Q: What does HSE06@PBE give for a 2D sheet of ZrSSe (+3% biaxial strain in its plane)?
A: The calculated smallest valence-to-conduction band gap at the same k-point is 2.470 eV.

Q: What does WC give for GaIn₂ScN₄ in P3m1?
A: The average electron effective mass is 0.14 m₀.

Task: estimate the LDA result for cubic sodium tungsten bronze W₄Na₃O₁₂ in Im3̄m.
Answer: D(E) averaged from about 0.4 eV below to about 0.4 eV above E_F 0.168 states/eV per atom

Task: estimate the GGA-PBEsol result for SnGeSc₂Sb₂S₈ in C222 (+4.5% biaxial strain in the (001) plane, other dimensions held).
Answer: average electron effective mass 0.12 m₀

Task: estimate the r²SCAN result for WMoO6 in Imma (+1.5% biaxial strain in the (001) plane) (remark: doubtful).
Answer: E_strained − E_unstrained 8.175 meV per atom

Task: estimate the LDA result for W₂ZnCdO₈ in P2 (-1.5% uniaxial strain along [010]) (remark: doubtful).
Answer: average electron effective mass 2.17 m₀

Q: What does GGA-PBE give for Zn₃PbSeSTe₂ in Cm?
A: The enthalpy of formation is -0.46 eV/atom.

Q: What does HSE give for ordered In₀.₅Al₀.₅N in P3m1 (on the lattice of GaAlN2)?
A: The calculated smallest valence-to-conduction band gap at the same k-point is 2.784 eV.
Experiment gives In0.5Al0.5N (alloy, wurtzite, P63mc) an optical gap of 2.56 eV (film, sputtered on sapphire, degenerate n-type 10^20-10^21 cm-3, Burstein-Moss shifted).

Q: What does GGA-PBE give for rutile (TiO₂) (+2.4% biaxial strain in the (110) plane)?
A: The out-of-plane strain ε_⊥ for the (110) orientation is -0.828 %.

Task: estimate the GGA-PBE result for Li4Cl3Br in C2/m (-2.4% biaxial strain in the (010) plane).
Answer: volume 17.4 Å³ per atom

Q: What does rev-vdW-DF2 give for Mo₃TaS₄Se₄ in P3m1 (+1% biaxial strain in the (0001) plane)?
A: The lattice parameter a is 3.303 Å, the c-axis length is 25.16 Å, the ρ is 6.378 g/cm³, the average nearest-neighbor distance is 2.500 Å, the shortest Ta nearest-neighbour distance is 2.576 Å and the longest Ta–X distance (X = first-shell neighbor) is 2.578 Å.

Task: estimate the MACE-MPA-0 (machine-learned potential) result for Sc₅SbSe₄Te₅ in Cm.
Answer: volume 29.9 Å³ per atom

Q: What does PET-MAD-S 1.6 (machine-learned potential) give for ZnTlGaO4 in R3m (at 4.5 GPa)?
A: The volume is 11.9 Å³ per atom.

Q: What does LDA give for GeSb₂Se₄ in R3̄m?
A: The volume is 23.9 Å³ per atom.

Task: estimate the GGA-PBEsol result for VMn₃Na₂O₈ in R3̄m (at 8 GPa).
Answer: D(E) averaged from about 0.4 eV below to about 0.4 eV above E_F 0.501 states/eV per atom, DOS spin polarization near E_F -0.77 % and highest spin magnetic moment among all atomic sites 2.561 μB

Task: estimate the MACE-MPA-0 (machine-learned potential) result for TlAgSe₂ in P3m1 (remark: without LO-TO splitting).
Answer: top zone-centre optical mode 154 cm^-1